H2 on Ru(10-15) precovered with 2.4 ethylbenzene molecules per nm², 1.69 nm² cell, PhEt: ethylbenzene
functional: rev-vdW-DF2
remark: an adsorbed state may be short-lived; it may split as it lands
H-H bond length within the adsorbate: 0.75 Å

aqueous conversion of [Hf(C6H4NO2)(OH)5]²⁻ (pentagonal bipyramidal, singlet, ligand bound by 1 carboxyl O and 1 ring N) to [Hf(C6H4NO2)(OH)5]²⁻ (octahedral, singlet, ligand bound by 1 carboxyl O), ligand, in any protonation state: picolinate
functional: PBE0-D3(BJ)/SMD//B3LYP-D4 with no outer waters
remark: not checked against measurements
standard Gibbs energy change at 25 °C: -7.4 kJ/mol

am-SiO2 with a surface concentration of 4.1 Si-CH3 moieties per nm², surface Si atom (bonded to 2 O and C, and to O of the adsorbate; 0.4 Å below the adsorbate-free surface's top heavy atom) beside reacted Hf(OiPr)4 (split into C9H21HfO3 (on O) and C3H7O (on Si)), surface coverage 0.34 nm⁻²
functional: r2SCAN+rVV10
remark: one small patch, and a learned potential made the glass; other products may be lower
shortest bond length Si-O: 1.62 Å
longest bond length Si-O: 1.63 Å
bond length Si-C: 1.84 Å
bond length Si-O (to the adsorbate): 1.67 Å

the reaction Ti(CH3)2* + H* → Ti(CH3)* + CH4* on Si/Ti-terminated C54-TiSi2(131) (axes a < b < c)
functional: rev-vdW-DF2
remark: this method puts whole depositions too far uphill
reaction energy (each species adsorbed separately): 0.58 eV

bare rutile GeO2(110), ordered monolayer of the amine C12H27N (R-NH2 → RNH2*, R = dodecyl)
functional: rev-vdW-DF2
remark: this kind of calculation missed its lab check; sensitive to the slab's thickness; at one density or more, not every molecule is bonded to the surface
packing density with the lowest energy per molecule (out of 2.8, 3.74 and 4.2): 2.80 molecules/nm²

wurtzite GaN in P63mc, Cd on Ga's site next to Si on Ga's site, charge 0, C1 symmetry, local vibrational mode: the 2nd highest of 10 found about its light atoms, mainly a stretch of N-Si
functional: r2SCAN meta-GGA
remark: the defect has a further local mode, which wasn't calculated; may lie within the host's longitudinal optical band
harmonic wavenumber: 783 cm-1
harmonic wavenumber (³⁰Si in place of ²⁸Si at the defect's Si): 779 cm-1
harmonic wavenumber (¹⁵N in place of ¹⁴N at an N 1.78 Å from the defect's Si): 767 cm-1

unmodified tungsten (110), ordered monolayer of C6H6O (R-OH → RO* + ½ H2, R = phenyl), coverage 4.72 molecules nm⁻², 2 per surface cell
functional: r2SCAN+rVV10 on rev-vdW-DF2 geometries
remark: this kind of calculation missed its lab check; such changes were mostly too negative; a ring has leant over, and binds through its carbons
change in work function on coating: -1.30 eV

hexagonal wurtzite Zn0.67Mg0.33O(0001) slab between the N-terminated (111) surfaces of two ZrN electrodes shorted together, film thickness 8 cation layers, ordered zigzag chains of the minor cation, B1-ZrN constrained to the film's in-plane lattice, abrupt junctions, one domain, polarization away from the junction considered
functional: r2SCAN+rVV10
remark: not checked against measurements; an electrode reconstructed
areal density of contacts from the film's Mg to the electrode's Zr: 3.7 per nm²
shortest length of contacts from the film's Mg to the electrode's Zr: 3.02 Å
mean length of contacts from the film's Mg to the electrode's Zr: 3.02 Å

AlHCl2(ads) on Ni2Al3(10-11) with Al termination
functional: r2SCAN+rVV10//rev-vdW-DF2
remark: the same calculation in rev-vdW-DF2 missed its lab check
adsorption energy (negative if bound): -2.51 eV
formation energy (against Al(s), HCl(g) and H2(g)): -4.19 eV

the reaction CH3OH* → CH2OH* + H* on Mo(110) precovered with 2.3 (EtCp) per nm², 1.75 nm² cell
functional: harmonic transition-state theory on r2SCAN+rVV10//rev-vdW-DF2
remark: the same calculation in rev-vdW-DF2 missed its lab check on clean surfaces' barriers
log10 of the forward rate constant in s⁻¹ (200 °C): 5.0
log10 of the forward rate constant in s⁻¹ (300 °C): 6.1
log10 of the forward rate constant in s⁻¹ (400 °C): 6.9
log10 of the backward rate constant in s⁻¹ (300 °C, per site at unit coverages): -1.2

amorphous InGaZnO4 with 6.9 OH per nm², N atom (in a molecule with no bond to the surface; bonded to 2 C and Si; accepting an H bond from O) of intact adsorbed SiH3(NiPr2), coverage 0.86 per nm²
functional: r2SCAN ΔSCF on r2SCAN+rVV10 geometries
remark: its lab check passed, but had no case like this; one small patch, and a learned potential made the glass; the surface is metastable, as it has a lower form
core-level N 1s binding energy (from the vacuum level of the adsorbate-free surface, calibrated to one measured line): 403.34 eV

monoclinic HfO2 in P21/c, P on O's site, threefold O site, charge -1, P relaxed off the site
functional: DFT (PBEsol)
distance from P to O (the nearest O among the neighbors of P and of its starting site): 2.75 Å
stretching force constant between P and O (the nearest O among the neighbors of P and of its starting site): 3.8 eV/Å²
distance from P to O (the 2nd nearest O among the neighbors of P and of its starting site): 2.92 Å
stretching force constant between P and O (the 2nd nearest O among the neighbors of P and of its starting site): 2.7 eV/Å²

cyclo[CH(SiI2)CHCHCHCH](a) → Cp(a) + SiI2(a) step on a CoSi2(110) slab with mixed Co–Si termination
functional: RPBE//rev-vdW-DF2
remark: further bonds break past the saddle
activation barrier from the adsorbed reactant: 0.69 eV

gaseous SiBr2, name: dibromosilylene
functional: binary-encounter-Bethe (BEB) theory on G0W0 levels//ωB97X-D3(BJ)
remark: this method missed its lab check
peak total electron-impact ionization cross section: 12.2 Å²

W/graphene (single adatom) at 3% biaxial tension
functional: transition-state theory on rev-vdW-DF2 with r2SCAN+rVV10's prefactor
remark: the same calculation in r2SCAN+rVV10 missed its lab check on barriers; assumes that the spin changes freely along the path; functionals disagree on its spin
rate per path of hopping in the easiest direction (25 °C): 4.3e+07 s⁻¹
rate per path of hopping in the easiest direction (100 °C): 3.4e+08 s⁻¹
rate per path of hopping in the easiest direction (250 °C): 3.6e+09 s⁻¹
rate per path of hopping in the easiest direction (400 °C): 1.3e+10 s⁻¹

NbSi2 in P6222, No. 180, vacancy-assisted Pt migration, replacing silicon, with a silicon-site vacancy as its partner
functional: r2SCAN meta-GGA
remark: not checked against measurements
solute-vacancy binding energy (positive if they attract): 0.52 eV

rhombohedral AlLaO3, vanadium-on-Al substitution, ground-state structure at each charge state q
functional: HSE06 hybrid DFT
remark: not checked against measurements
transition level above valence band (+1/0): 2.74 eV

β-Si3N4 in P63/m, Tc on Si's site, net spin 2 μB at charge -3 and 3 μB at charge -4, in a metastable form at charge -3
functional: HISS
remark: one charge is never the lowest (negative U); an unsure charge correction; one vibration describes it poorly; such values missed their lab check
Huang Rhys factor (charge -3, from the geometry of charge -4): 24
effective phonon energy (charge -3, along the -3/-4 configuration coordinate): 55 meV
Huang Rhys factor (charge -4, from the geometry of charge -3): 22
effective phonon energy (charge -4, along the -3/-4 configuration coordinate): 60 meV
emission width at 0 K (electron capture at charge -3): 0.44 eV
emission width at 0 K (hole capture at charge -4): 0.47 eV

MoS2, PKA on the S sublattice, 2H, atom with 3 Mo neighbours, 150-atom supercell, 0 K, lattice constants from r2SCAN+rVV10, PKA direction ≈3° from [0001], 47° from the direction to a bonded neighbour, path passing 0.2 Å from the S atom 3.1 Å along it, one MD run with a 32.6 eV PKA
functional: PBEsol on r2SCAN geometries
remark: not checked against measurements
potential energy over the perfect crystal's (at the trajectory's highest frame): 23.04 eV

Nb2N in P-31m, No. 162, Zn-on-Nb substitution
functional: PBEsol on r2SCAN geometries
remark: not checked against measurements
solution energy (against bulk Zn and bulk Nb): 2.37 eV

a-In–Ga–Zn–O with cation ratio In:Ga:Zn = 3:2:1, O atom (bonded to 3 In; 3.72 Å from the defect) at interstitial H (charge -1; as H on metal; nearest metals In at 1.8 Å, Ga at 2.5 Å, Zn at 2.7 Å, In at 3.0 Å and Ga at 3.1 Å)
functional: r2SCAN meta-GGA
remark: such values missed their lab check; a learned potential made the glass; usually not the lowest form at this charge
quadrupole coupling C_Q of ¹⁷O: 3.17 MHz
field-gradient asymmetry η: 0.80

gas-phase reaction [Zn(OMe)2]2 → 2 Zn(OMe)2
functional: ωB97M-V//PBE0-D3(BJ)
remark: not checked against measurements
Gibbs energy of reaction at 700 K and 1 bar: 41 kJ/mol

In0.5Ga0.5As(110) (clean surface), Br atom (bonded to In of the surface) of reacted HBr (split into Br (on In) and H (on As)), surface coverage 0.69 nm⁻²
functional: r2SCAN+rVV10
remark: the alloy is an ordered stand-in; other products may be lower
bond length Br-In (to the surface): 2.56 Å
height above the adsorbate-free surface's top heavy atom: 1.5 Å

Nb2O5 with an amorphous structure, reaction Nb-O + H2 → Nb-H + H-O of one molecule with one Nb-O bond, for one representative 1.86 Å Nb–O bond, attacked Nb coordinated by 6 O, leaving O by 2 Nb, Nb–O–Nb angle 145°
functional: r2SCAN+rVV10
remark: this method missed its lab check on reaction energies; a learned potential made the glass; other bonds change too; the search is unsure in glasses with a metal; reducing the cations instead may be far more favourable; the attacked bond doesn't fully break
reaction energy (from the free gas and the empty glass, negative if favourable): 0.91 eV

tin cluster containing 2 atoms, supported on silver(111), lowest-lying isomer found, unreacted with the support
functional: DFT (PBEsol)
remark: the same calculation in r2SCAN+rVV10 missed its lab check; the program warned about an electronic state
binding energy per atom against free atoms (positive if bound): 3.53 eV

4H-SiC, F-Sc pair (F_{C}–Sc_{Si}), 4H polytype, charge +1, spin 1/2, on the hexagonal site of C and the quasi-cubic site of Si, about Cs symmetry, nucleus: F with 2 Si at 1.88 to 1.89 Å and 1 Sc at 2.12 Å, part of the defect, 2.66 Å from the atom with the most spin
functional: HSE06 hybrid DFT
net spin on the atom (in its Voronoi cell): 0.108 electrons
net s spin on the atom (in its PAW sphere): 0.008 electrons
net p spin on the atom (in its PAW sphere): 0.031 electrons

LiNbO3-type TaLiO3, Mo in an interstitial position, under the most favourable growth conditions for the dopant, Δμ_Mo = 0 eV relative to the elemental phase
functional: r2SCAN with HSE06 band edges
remark: a lower state may be missing; not checked against measurements
formation energy with Fermi level at valence band top (charge +1): -0.34 eV

[Ce(C3H3O4)(H2O)7]³⁺(aq), tricapped trigonal prismatic, singlet, ligand bound by 2 carboxyl O, protonated at carboxyl O; ligand, in any protonation state: malonate
functional: B3LYP-D4/C-PCM with no outer waters
shortest bond length from Ce to the ligand's carboxyl O: 2.175 Å
longest bond length from Ce to the ligand's carboxyl O: 2.475 Å
shortest bond length from Ce to water: 2.459 Å
longest bond length from Ce to water: 2.518 Å

Si2CN4 in Aea2, Bi on Si's site, with the pure elements as reservoirs
functional: HSE06 hybrid DFT
remark: not checked against measurements
formation energy with Fermi level at valence band top (charge -3): 18.98 eV

a-GaZnO (Ga:Zn = 2:1), O atom (neighbours Ga at 1.82 Å (which has 4 O), Ga at 1.83 Å (4 O), Zn at 2.02 Å (4 O); 2.28 Å from the defect) at an O vacancy (charge +2; the missing O was bonded to 3 Ga; nearest metals Ga at 2.3 Å, Ga at 2.4 Å, Ga at 2.7 Å, Zn at 2.9 Å and Ga at 3.1 Å)
functional: LAK on r2SCAN geometries
remark: such values missed their lab check; a learned potential made the glass; includes a lasting rearrangement of the glass
quadrupole coupling C_Q of ¹⁷O: 5.15 MHz
field-gradient asymmetry η: 0.74

vacant indium site near the boundary between the Al2O3 overlayer and arsenic-terminated In0.5Ga0.5As(001), d = 2.3 Å from interface 2 into In0.5Ga0.5As, bottom As-terminated (001) face of In0.5Ga0.5As facing Al2O3, 4-fold As coordination
functional: HSE06 hybrid DFT
remark: one site in one model
net spin moment (charge state -3): 0.00 μB
shortest distance across the vacancy, As-As (charge state -3): 3.31 Å

ZrSiO4 with an amorphous structure, one Ar atom
functional: r2SCAN on r2SCAN+rVV10 geometries
remark: not checked against measurements; a learned potential made the glass
solution energy at the lowest site (from the free gas, negative if bound, median over 5 cells): 0.55 eV